Computed values

According to AMSET without the carriers' screening of phonons (r2SCAN's bands fitted to HSE06's, with spin-orbit coupling), MgSnP2 in I-42d has a share of polar phonons in the pure crystal's scattering of electrons at 900 K of 91 %, a ratio of the best axis's peak power factor with electrons at 900 K by AMSET to the worst axis's at that doping of 1.6, a peak power factor with electrons at 900 K by AMSET along the best axis of 47.4 μW/(cm K²), a conductivity with 10¹⁹ electrons per cm³ at 900 K by AMSET of 50 S/cm and a mobility with 10¹⁹ electrons per cm³ at 900 K by AMSET of 31 cm²/(V s).